SnZn2As2Po (P3m1) was studied in r²SCAN+rVV10, where its formation energy equals -0.21 eV per atom.
the Co-Ni compound Co2Ni (Cmcm) was studied in r2SCAN meta-GGA, where its formation energy equals -0.01 eV per atom.
FeSrSi2O6 (P2_1/c) was studied in r²SCAN+U, where its formation energy equals -2.92 eV per atom.
Within r2SCAN meta-GGA, CuMn2SbN (P4/mmm) is found to have a formation energy of -0.16 eV per atom.
the lanthanum rhodium boride LaRhB (P4/nmm) was studied in r2SCAN meta-GGA, where its formation energy equals -0.59 eV per atom.
Within r²SCAN+rVV10, MoSe4 (P1) is found to have a formation energy of -0.41 eV per atom.
Within r2SCAN meta-GGA, the manganese rhodium hydride Mn3RhH (Ama2) is found to have a formation energy of -0.22 eV per atom.
the lanthanum niobium oxide LaNbO3 (P-1) was studied in r2SCAN meta-GGA, where its formation energy equals -3.16 eV per atom.